First-principles data

PBE+D3(BJ) predicts that an atomically thin sheet of Se4 Sn1 Ta1 [P2/m] (2-layer-thick film) has a cleavage energy Ecl of 0.5 J m-2.
DFT-PBEsol gives an Al1 Ga1 In2 P4(11-20) slab [P3m1] (d_slab = 10.1 Å) an ionization energy of 5.4 eV.